First-principles data

MoN5Ta2W2 [P-6m2], neutral Mo-site vacancy, 40-atom supercell, elemental reference states | OFR2 | formation energy E_f: -1.4 eV